Formula	Symmetry	Method	Result
RbHg3Br7	C2/m	HSE06	calculated min. direct gap 2.88 eV; calculated band gap with SOC 2.70 eV; calculated min. direct gap (incl. SOC) 2.85 eV
AlHg2TlCl4	P1	r²SCAN with spin–orbit coupling	SOC-corrected r2SCAN band gap 1.73 eV
AmSr2K3O6	C2/m	r2SCAN	me* (7° from [10−1]) 5.3 m₀; me* (5° from [101]) 7.3 m₀; electron effective mass along b 8.8 m₀
Al8Cr4Nd	I4/mmm	r2SCAN	bulk modulus B 96 GPa
Zn5Ni6Ti	P2/m	r2SCAN	volume per atom 11.8 Å³/atom
AlCoNi2	I4/mmm	r2SCAN	on-site magnetic moment m_Ni 0.37 Bohr magnetons; on-site magnetic moment m_Co 1.65 Bohr magnetons; on-site magnetic moment m_Al -0.06 Bohr magnetons
V2Zn4O9	P21	r2SCAN	number of electrons in occupied 3d states per Zn atom 9.9; mean energy of the filled zinc 3d states measured from the valence band edge -4.46 eV; number of electrons in occupied 3d states per V atom 2.9; mean energy of the filled vanadium 3d states measured from the valence band edge -3.65 eV; number of electrons in occupied 2p states per O atom 5.0; mean energy of the filled oxygen 2p states measured from the valence band edge -2.83 eV
Ga2ZnRuSr	P4/mmm	r2SCAN	R at λ = 450 nm 45 %; R at λ = 550 nm 40 %; R at λ = 633 nm 38 %; R at λ = 650 nm 38 %